r2SCAN+rVV10 gives the reaction Si3H8(g) → Si3H7* + H* (dissociative adsorption) at two bonded surface atoms (bare Ge and bare Ge) on otherwise H-covered Ge(110) (1.36 nm² cell) (remark: this method missed its lab check on barriers; a lower path may exist) a ΔE‡ (from the adsorbed state) of 0.82 eV, an ETS − E(separated reactants) of 0.32 eV, a reverse activation barrier Ea(rev) of 2.12 eV and a max(Ej − Ei) over all states i and later states j of the reaction path of 0.82 eV.

r2SCAN+rVV10 predicts that the reaction Si-H* + Al(acac)3 → Si-Al(acac)2* + Hacac (ligand exchange on a hydrogen-ended surface) on (2×1) dimer reconstruction of silicon (100) bearing one chemisorbed hydrogen atom on each dimer atom (1.18 nm² supercell) (remark: not checked against measurements; crowded by its periodic images) has an intrinsic activation energy (adsorbed state to transition state) of 2.44 eV, a barrier height measured from the separated reactants of 1.76 eV and a ΔE‡_rev (adsorbed products → TS) of 0.21 eV.

RPBE//r2SCAN+rVV10 gives the etch step (*O)2Si(OH)2 + HF(g) + NH3(g) → (*O)SiF(OH)2 + *OH + NH3(g) (HF breaking the Si-O back bond, with NH3 as the proton's relay) on amorphous SiO2 surface with 4.1 OH nm⁻² (Si site with initial Si–O bond lengths of 1.60, 1.63, 1.64 and 1.64 Å, cell area 1.45 nm²) (remark: r2SCAN+rVV10 missed its lab check on barriers; a higher saddle may lie on the way; one patch of a glass that a learned potential made; one site of one small amorphous model; the saddle covers only a later part of the step; the surface is metastable, as it has a lower form) a barrier height measured from the adsorbed state of 0.94 eV and an ETS − E_separated reactants of -0.26 eV.

ωB97M-V//r2SCAN+rVV10 gives the reaction SiCl2(g) + H* → SiHCl2* (insertion in a surface bond) at a surface Si atom on H-covered 3C-SiC(001) 2×1 surface (1.52 nm² surface cell) (remark: not checked against measurements) a ΔE‡ (from the adsorbed state) of 0.83 eV, an ETS − E(separated reactants) of 0.39 eV, a reverse activation barrier Ea(rev) of 1.92 eV and a max(Ej − Ei) over all states i and later states j of the reaction path of 0.83 eV.

r2SCAN+rVV10 gives the reaction OH* + N2H4 → NHNH2* + H2O (surface group's replacement) on monoclinic HfO2(-111) bearing 2.3 terminal OH and 2.3 bridging OH per nm² (hydroxylated) (1.31 nm² supercell) (remark: not checked against measurements; the barrier may be largely the molecule's release from another site) an intrinsic activation energy (adsorbed state to transition state) of 0.86 eV, a barrier height measured from the separated reactants of -0.92 eV, a ΔE‡_rev (adsorbed products → TS) of 0.06 eV and an effective activation barrier E_eff (maximum height of any state above any preceding state, desorption included) of 1.55 eV.

HSE06-D3(BJ)//r2SCAN+rVV10 predicts that the reaction SiH4(g) + Cl* → SiH3* + HCl(g) (exchange with a surface group; the two bonds swap partners) at a surface Sn atom next to Ge on Cl/Ge(001)-(2×1) (2.56 nm² surface cell) (remark: not checked against measurements) has a ΔE‡ (from the adsorbed state) of 1.62 eV, an ETS − E(separated reactants) of 1.39 eV, a ΔE‡_rev (adsorbed products) of 1.41 eV and a ΔE‡_overall, largest rise from any state to a subsequent one, desorption step included of 1.62 eV.

RPBE//r2SCAN+rVV10 gives the reaction O-AlEt2* + H2O → O-AlEt(OH)* + C2H6 (co-reactant's ligand exchange; following O-H* + AlEt3 → O-AlEt2* + C2H6; the grafted Al is bonded to one O and one OH of the surface) on hydroxylated h-La2O3(0001) with 10.0 OH/nm² (1.20 nm² surface cell) (remark: r2SCAN+rVV10 missed its lab check on barriers; a higher saddle may lie on the way; the barrier may be largely the molecule's release from another site; the saddle covers only a later part of the step) a ΔE‡ (from the adsorbed state) of 1.39 eV and an ETS − E(separated reactants) of 1.17 eV.

rev-vdW-DF2//r2SCAN+rVV10 predicts that the etch step HBr(g) → Br (on 1 Al) + H (on 1 O), with the surface's O-Al and O-Al parted (HBr splitting its H-Br bond, starting over Al and O) on a-Al2O3 with a surface fluorine concentration of 7.2 at./nm² (1.11 nm² surface cell) (remark: not checked against measurements; a lower path may exist; a surface atom is also pulled from its site; one patch of a glass that a learned potential made; the surface is metastable, as it has a lower form) has a barrier height ΔE‡ above the adsorbed pre-reaction complex of 0.38 eV, an energy of the transition state with respect to the infinitely separated reactants of -0.23 eV and a backward barrier of 0.87 eV.